* CsCl-type CsBr [Pm-3m], neutral Br interstitial, 32-atom cell: DFT (PBEsol) net spin moment of the cell 1 μB, largest spin moment on one atom 0.303 μB